Computed values

Calculations on ZnCoMg14 (Amm2, No. 38) with r2SCAN (remark: metallic, and in good metals electrons carry most of the heat) yield a B/G ratio of 1.71, a longitudinal elastic wave velocity (v_l) of 5.72 km/s, a shear sound velocity of 3.27 km/s, an average acoustic velocity of 3.64 km/s, a T_D of 393 K and a κ_ph,min of 0.90 W/(m·K).
With r2SCAN, we obtain for KNa2ThF8 (I-4m2) a m(F) of 0.13 μ_B.
With r2SCAN, we obtain for Y2Al3Ge2 (C2/m) an interband ε_2 averaged over 800–2500 nm of 35.
With r2SCAN, we obtain for PtCo4Ti5 (P4/mmm, No. 123) a d_NN(Ti–Co) of 2.59 Å and a d_NN(Ti–Pt) of 2.73 Å.
Calculations on Ni3Pt (P4/mmm) with r2SCAN yield an average Bader volume of Ni of 10.6 Å³ and an average Bader volume of Pt of 15.7 Å³.
Calculations on La2H2TeS (P-3m1) with r2SCAN yield an E_hull of 15 meV/atom, a crystal binding energy relative to isolated atoms of 4.61 eV per atom, a density of 5.93 g/cm3 and a formation energy E_f calculated with spin–orbit coupling (SOC) of -1.653 eV per atom.
With r2SCAN shifted to the HSE06 gap, we obtain for TlNaRbF3 (P21/m, No. 11) an E_onset (direct absorption, α = 1/μm) of 3.86 eV, a calculated blueshift of the absorption onset from the bandgap of 0.02 eV, an E_onset (direct absorption, α = 10/μm) of 3.88 eV, an absorption coefficient at 589 nm from direct transitions of 0.00 per μm and a photovoltaic efficiency limit of a 0.5 μm film from direct optical transitions of 0.1 %.
With r2SCAN+U+rVV10, we obtain for FeAgBr4 (P-42c, No. 112) a θ_CW of -52 K.
With r2SCAN, we obtain for BaLa2Mn6Si6 (I4/mmm) a stiffness coefficient c11 of 155 GPa, a stiffness coefficient c12 of 25.7 GPa, a stiffness coefficient c13 of 37.9 GPa, a stiffness coefficient c33 of 84.1 GPa, a stiffness coefficient c44 of 67.7 GPa and a stiffness coefficient c66 of 55.5 GPa.
Calculations on CrInSbO6 (P42nm, No. 102) with r2SCAN+U yield an EFG tensor eigenvalue V_zz for In of 6.78 ×10²¹ V/m², a η of the EFG at In of 0.49, an unsigned quadrupole coupling constant (QCC) of In of 127 MHz, a frequency of the uppermost In NQR line of 20.7 MHz, an EFG tensor eigenvalue V_zz for Cr of -9.28 ×10²¹ V/m² and a η of the EFG at Cr of 0.31.
Calculations on bismuth niobate (C2/c, No. 15) with r2SCAN + spin-orbit coupling yield a spin-orbit-induced spin splitting in the valence band of 0.00 meV, a valence-band spin-splitting coefficient α of 0.00 eV Å, a spin-splitting energy ΔE (CB) of 0.00 meV and a CB spin-splitting coefficient α of 0.00 eV Å.
Calculations on Li3VO4 (Pmn21) with r2SCAN yield a B/G ratio of 1.92, a longitudinal elastic wave velocity (v_l) of 6.62 km/s, a shear sound velocity of 3.67 km/s, an average acoustic velocity of 4.09 km/s, a T_D of 556 K and a κ_ph,min of 1.6 W/(m·K).